r2SCAN+D4 run on Mg2CdZnSe4 [R3m] finished: mean high-frequency relative permittivity = 5.249, n_avg (long-wavelength limit, mean over directions) = 2.291
r2SCAN meta-GGA run on SrLa2Te2F4 [I4/mmm] (remark: doubtful) finished: mean high-frequency relative permittivity = 5.737, n_avg (long-wavelength limit, mean over directions) = 2.395
DFT (PBEsol) run on In2SnI4 [C2/m], at 0.5 GPa (remark: doubtful) finished: mean high-frequency relative permittivity = 10.22, n_avg (long-wavelength limit, mean over directions) = 3.196
AK13 run on KAgAl2S4 (potassium silver aluminum sulfide) [I-42m] finished: mean high-frequency relative permittivity = 3.794, n_avg (long-wavelength limit, mean over directions) = 1.948, birefringence (ne − no) = 0.064